| Formula | Space group | Method | Result |
|---|---|---|---|
| MgHg2Cd2Te5 | I-4m2 | HSE06+SOC | thermopower of the undoped material at 600 K assuming DOS-proportional scattering -646 uV/K; thermopower of the undoped material at 900 K assuming DOS-proportional scattering -426 uV/K |
| cubic potassium thioarsenite (K<sub>3</sub>AsS<sub>3</sub>) | #198 | r²SCAN+rVV10 and r²SCAN | elastic stiffness C11 33.6 GPa; elastic stiffness C12 12.9 GPa; elastic stiffness C44 10.1 GPa |